DFT results

We ran HSE on the (010) surface of monoclinic Bi3SbTe2 in No. 15 (20.9 Å thick film) and found that its calculated band gap is 0.00 eV.
When tetragonal AlCd2AgSe4 in No. 121 is calculated with HSE, the calculated band gap is 1.81 eV.
When the (001) surface of IrPTe in P21/c (12.1 Å film) is calculated with TPSS, the calculated band gap is 0.20 eV.
We ran r²SCAN+D3(BJ)-ATM+SOC on the (11-20) surface of trigonal Zn7AuPt2 in No. 156 (6.4 Å thick film) and found that its calculated band gap is 0.00 eV.
When monoclinic Zn2SrK2S4 in No. 12 is calculated with HSE, the calculated band gap is 3.20 eV.
When tetragonal AlRu2Sc3 in No. 123 is calculated with HSE, the calculated band gap is 0.00 eV.
When tetragonal Sc2SiO5 (scandium monosilicate) in No. 141 is calculated with r²SCANh, the calculated band gap is 4.19 eV.
When the (100) surface of Y2Ni2Cu3 in C2/m (8.8 Å film) is calculated with HSE, the calculated band gap is 0.00 eV.
We ran r²SCAN+SOC on the (010) surface of TaNb3C2 in Pmn21 (10.9 Å film) and found that its calculated band gap is 0.00 eV.
When the (010) surface of SrCa3Zn in Cm (8.2 Å film) is calculated with GGA-PBEsol, the calculated band gap is 0.00 eV.
When monoclinic LuCl2Br in No. 12 is calculated with LDA (VWN), the calculated band gap is 4.07 eV.
When the (001) surface of orthorhombic RhMg2 in No. 63 (13.4 Å thick film) is calculated with HISS, the calculated band gap is 0.00 eV.
We ran WC on tetragonal GaPt6Ti in No. 123 and found that its calculated band gap is 0.00 eV.
We ran GGA-PBEsol on tetragonal AgLiCs2Br3Cl in No. 99 and found that its calculated band gap is 1.91 eV.
We ran LDA on the (11-20) surface of Sc2In3N5 in R3m (7.0 Å film) and found that its calculated band gap is 0.92 eV.
We ran LDA on monoclinic MoTaN in No. 8 and found that its calculated band gap is 0.00 eV.